Computed values

ωB97M-V//ωB97X-D3(BJ) predicts that the gas-phase reaction MoCl5 + cyclo[OSiH2OSiH2] → Mo(OSiH2OSiH2Cl)Cl4 (second reactant: a molecular model of a siloxane ring of two Si; surface modeled: silica) (remark: not checked against measurements) has an activation enthalpy ΔH‡ at 298 K for the doublet pathway from isolated reactants of -42.1 kJ mol⁻¹.
PBE0-D3(BJ) predicts that the gas-phase reaction NbO(NMe2)3 → Nb(O)H(NMe2)2 + MeN=CH2 (remark: not checked against measurements; the saddle lies below the separated products) has a one-step activation enthalpy at 298 K of 193.4 kJ mol⁻¹ and an entropy of activation at 298 K and 1 bar (one step) of 1 J/(mol K).